Within BEEF-vdW, CdSiTeO6 (space group P312) is found to have a calculated direct band gap of 2.589 eV.